{"formula": "Zr5In3", "sg": "Fmmm", "xc": "GGA-PBEsol", "remark": "without LO-TO splitting", "highest-frequency Γ mode without LO–TO splitting [cm^-1]": 188}
{"formula": "Ga4BP5", "sg": "R3m", "xc": "PET-OMat-S (machine-learned potential)", "remark": "without LO-TO splitting", "highest-frequency Γ mode without LO–TO splitting [cm^-1]": 708}
{"formula": "Sn2Ge3C", "sg": "Imm2", "xc": "GGA-PBEsol", "remark": "without LO-TO splitting", "highest-frequency Γ mode without LO–TO splitting [cm^-1]": 622}
{"formula": "Mg5Au6Ga", "sg": "Immm", "xc": "MACE-MPA-0 (machine-learned potential)", "remark": "without LO-TO splitting", "highest-frequency Γ mode without LO–TO splitting [cm^-1]": 252}
{"formula": "Ti2Ni3Si4", "sg": "Cmce", "xc": "GGA-PBEsol", "remark": "without LO-TO splitting", "highest-frequency Γ mode without LO–TO splitting [cm^-1]": 497}
{"formula": "Al2GeTe", "sg": "I-42d", "xc": "PET-OMat-S (machine-learned potential)", "remark": "without LO-TO splitting", "highest-frequency Γ mode without LO–TO splitting [cm^-1]": 372}
{"formula": "ScTi2Zn6", "sg": "P6/mmm", "xc": "GGA-PBEsol", "remark": "without LO-TO splitting", "highest-frequency Γ mode without LO–TO splitting [cm^-1]": 263}
{"formula": "Ta3CSe3", "sg": "R-3", "xc": "rVV10", "remark": "without LO-TO splitting", "highest-frequency Γ mode without LO–TO splitting [cm^-1]": 584}
{"formula": "PtTeSe4", "sg": "C2/m", "xc": "rVV10", "remark": "without LO-TO splitting", "highest-frequency Γ mode without LO–TO splitting [cm^-1]": 186}
{"formula": "TlHfS2Cl", "sg": "P21/m", "xc": "GGA-PBEsol", "remark": "without LO-TO splitting", "highest-frequency Γ mode without LO–TO splitting [cm^-1]": 328}
{"formula": "V8Pt", "sg": "I4/mmm", "xc": "GGA-PBEsol", "remark": "without LO-TO splitting", "highest-frequency Γ mode without LO–TO splitting [cm^-1]": 344}
{"formula": "In2Ga2AlSb5", "sg": "I-4m2", "xc": "PET-OMat-S+D3(BJ) (machine-learned potential)", "remark": "without LO-TO splitting", "highest-frequency Γ mode without LO–TO splitting [cm^-1]": 317}
{"formula": "Na3Ba3PBi2", "sg": "P-62m", "xc": "GGA-PBEsol", "remark": "without LO-TO splitting", "highest-frequency Γ mode without LO–TO splitting [cm^-1]": 176}
{"formula": "Ca4ZnO5", "sg": "I4", "xc": "GGA-PBEsol", "remark": "without LO-TO splitting", "highest-frequency Γ mode without LO–TO splitting [cm^-1]": 440}
{"formula": "SrMg2Ag", "sg": "Cmcm", "xc": "GGA-PBEsol", "remark": "without LO-TO splitting", "highest-frequency Γ mode without LO–TO splitting [cm^-1]": 216}
{"formula": "Ni2AlP", "sg": "P21/c", "xc": "MACE-MPA-0 (machine-learned potential)", "remark": "without LO-TO splitting", "highest-frequency Γ mode without LO–TO splitting [cm^-1]": 386}